DFT results

* beta-nickel monoaluminide (110), 10.2-Å-thick slab: DFT (PBE) nearest-neighbor distance averaged over all atoms 2.470 Å, film thickness measured between the outermost atomic centers 8.349 Å, shortest nearest-neighbor distance 2.424 Å
* YNi, (001) film, about 11 Å thick, with Cr for the outermost Ni: DFT (PBEsol) nearest-neighbor distance averaged over all atoms 2.657 Å, thickness between the outermost atoms 9.910 Å, first-neighbor distance from a substitutional site to the film's host atoms 2.511 Å
* alpha-NiS [P63/mmc], (11-20) surface, 5.1 Å film: DFT (PBEsol) nearest-neighbor distance averaged over all atoms 2.215 Å, film thickness measured between the outermost atomic centers 3.420 Å, shortest nearest-neighbor distance 2.197 Å
* AlBN2 (11-20) [P3m1], 8.6-Å-thick slab: DFT (PBEsol) nearest-neighbor distance averaged over all atoms 1.593 Å, film thickness measured between the outermost atomic centers 7.438 Å, shortest nearest-neighbor distance 1.440 Å
* Pb2SeTe [R-3m], (11-20) surface, 9.0 Å film: DFT (PBE) nearest-neighbor distance averaged over all atoms 2.933 Å, film thickness measured between the outermost atomic centers 7.131 Å, shortest nearest-neighbor distance 2.879 Å
* AuPt3 (111) [Pm-3m], 6.9-Å-thick slab: DFT (PBE) nearest-neighbor distance averaged over all atoms 2.805 Å, film thickness measured between the outermost atomic centers 5.065 Å, shortest nearest-neighbor distance 2.795 Å
* In3PSb2 [Imm2], (010) surface, 20.1 Å film: DFT (PBEsol) nearest-neighbor distance averaged over all atoms 2.637 Å, film thickness measured between the outermost atomic centers 18.35 Å, shortest nearest-neighbor distance 2.523 Å
* Ga3PAs2 (11-20) [P3m1], 7.9-Å-thick slab: DFT (PBEsol) nearest-neighbor distance averaged over all atoms 2.384 Å, film thickness measured between the outermost atomic centers 6.567 Å, shortest nearest-neighbor distance 2.321 Å
* Cd2Au3 (001) [C2/m], 4.7-Å-thick slab: DFT (PBEsol) nearest-neighbor distance averaged over all atoms 2.736 Å, film thickness measured between the outermost atomic centers 2.925 Å, shortest nearest-neighbor distance 2.723 Å
* CuSb2GaSe5 [P3m1], isolated sheet, number of layers: 1: PBE+D3(BJ) nearest-neighbor distance averaged over all atoms 2.689 Å, thickness between the outermost atoms 12.74 Å, lattice constant a 3.889 Å
* AlAg4 (10-11) [R-3m], 5.0-Å-thick slab: r2SCAN meta-GGA nearest-neighbor distance averaged over all atoms 2.701 Å, film thickness measured between the outermost atomic centers 4.003 Å, shortest nearest-neighbor distance 2.625 Å
* Hf2CrN3 [P-3m1], (10-10) surface, 11.0 Å film: DFT (PBE) nearest-neighbor distance averaged over all atoms 2.075 Å, film thickness measured between the outermost atomic centers 9.781 Å, shortest nearest-neighbor distance 1.839 Å
* Nb2Hf (11-20) [P-3m1], 9.4-Å-thick slab: DFT (PBEsol) nearest-neighbor distance averaged over all atoms 2.734 Å, film thickness measured between the outermost atomic centers 7.107 Å, shortest nearest-neighbor distance 2.660 Å
* SnZnCTe (11-20) [R3m], 3.8-Å-thick slab: DFT (PBEsol) nearest-neighbor distance averaged over all atoms 2.132 Å, film thickness measured between the outermost atomic centers 2.865 Å, shortest nearest-neighbor distance 1.948 Å
* TaNbC2 [P4/mmm], (110) surface, 11.1 Å film: DFT (PBEsol) nearest-neighbor distance averaged over all atoms 2.167 Å, film thickness measured between the outermost atomic centers 9.046 Å, shortest nearest-neighbor distance 2.089 Å
* ordered Ga0.5Al0.5N (010) [Cm], 7.9-Å-thick slab: DFT (PBE) nearest-neighbor distance averaged over all atoms 1.871 Å, film thickness measured between the outermost atomic centers 6.437 Å, shortest nearest-neighbor distance 1.794 Å
* ordered SnSe0.75S1.25 [Cm], isolated sheet, 2 layers thick: PBE+D3(BJ) nearest-neighbor distance averaged over all atoms 2.619 Å, thickness between the outermost atoms 9.179 Å, mean interlayer distance 5.920 Å
* ordered Cd0.5Hg0.5Te (110) [Pmc2_1], 11.9-Å-thick slab: r2SCAN meta-GGA nearest-neighbor distance averaged over all atoms 2.792 Å, film thickness measured between the outermost atomic centers 9.912 Å, shortest nearest-neighbor distance 2.718 Å
* NiCoSi2 (110) [P4/mmm], 5.9-Å-thick slab: DFT (PBEsol) nearest-neighbor distance averaged over all atoms 2.341 Å, film thickness measured between the outermost atomic centers 4.057 Å, shortest nearest-neighbor distance 2.264 Å
* InAgCl4 [C2/m], isolated sheet, number of layers: 1: PBE+D3(BJ) nearest-neighbor distance averaged over all atoms 2.564 Å, thickness between the outermost atoms 2.988 Å, lattice constant a 3.809 Å, lattice parameter b 6.848 Å
* ordered Hf0.5Ti0.5N (010) [Pmmn], 6.6-Å-thick slab: DFT (PBE) nearest-neighbor distance averaged over all atoms 2.128 Å, film thickness measured between the outermost atomic centers 4.550 Å, shortest nearest-neighbor distance 2.012 Å
* AlSb, (110) film, about 8 Å thick, with P for the outermost Sb: DFT (PBEsol) nearest-neighbor distance averaged over all atoms 2.548 Å, thickness between the outermost atoms 6.374 Å, first-neighbor distance from a substitutional site to the film's host atoms 2.414 Å
* TiSc2SiO7 (010) [Cm], 4.3-Å-thick slab: DFT (PBEsol) nearest-neighbor distance averaged over all atoms 1.771 Å, film thickness measured between the outermost atomic centers 3.112 Å, shortest nearest-neighbor distance 1.618 Å
* InBi2SbTe6 [Pm], isolated sheet, 2 layers thick: PBE+D3(BJ) nearest-neighbor distance averaged over all atoms 3.022 Å, thickness between the outermost atoms 17.47 Å, mean interlayer distance 10.04 Å